First-principles data

[DFT-PBE] wurtzite cadmium selenide, pressure: 1 GPa: me* = 0.06 m_e; vs measured: CdSe (P63mc) at ambient pressure: electron mass 0.13 m_e (at Γ)
[DFT-PBEsol] B3P2Sb [I-4m2] (remark: doubtful): me* = 0.33 m_e
[DFT (LDA)] BAlP2 [P-4m2, tetragonal]: me* = 0.43 m_e
[DFT (LDA)] ordered Sr0.5Ca0.5Cd2P2 [C2/m, monoclinic]: me* = 0.10 m_e